DFT results

crystal & space group & system & theory & electronic density of states near the Fermi level (within about 0.2 eV) [states/eV per atom] \\
\hline
Zr4InC2S & P-6m2 & (11-20) surface, 8.4 Å film & HSE06 hybrid DFT & 0.459 \\